{"compound": "palladium silicide", "space_group": "P-62m", "system": "Sb_Si, most stable of the symmetry-inequivalent sites", "method": "RPBE on r2SCAN geometries", "remark": "not checked against measurements", "Sb impurity formation energy, referenced to bulk Sb and bulk Si [eV]": 0.76}
{"compound": "divanadium nitride", "space_group": "P-31m", "system": "Rh_V", "method": "RPBE on r2SCAN geometries", "remark": "not checked against measurements", "Rh impurity formation energy, referenced to bulk Rh and bulk V [eV]": 2.16}
{"compound": "pentatitanium trisilicide", "space_group": "P6₃/mcm", "system": "Cd_Ti, most stable of the symmetry-inequivalent sites", "method": "PBEsol on r2SCAN geometries", "remark": "not checked against measurements", "Cd impurity formation energy, referenced to bulk Cd and bulk Ti [eV]": 1.85}
{"compound": "an extra Y atom in fluorosilicate glass (SiOF) with 7% F", "system": "charge 0, mean over cells' lowest sites", "method": "r2SCAN meta-GGA", "remark": "not checked against measurements; the glass is a bond-switching model; charge or spin leaves the guest in some cells", "solution energy relative to bulk Y [eV]": 0.53, "insertion energy relative to an isolated Y atom [eV]": -3.59}